First-principles data

beryllium imide (BeNH) (space group P4/nmm), carriers: electrons by PBEsol, with HSE06's band energies -> best-axis electron mobility from a full-matrix-element calculation 760 cm2/V·s, μ_e ⊥ c (tetragonal, trigonal or hexagonal) 760 cm2/V·s, mobility of electrons along the unique axis c of a uniaxial crystal 290 cm2/V·s, weighted electron mobility μ(m*_DOS/m_e)^(3/2) 220 cm2/V·s, electron momentum scattering time 170 fs, magnitude of the Seebeck coefficient at an electron concentration of 10¹⁸ cm⁻³ in that model 360 μV K⁻¹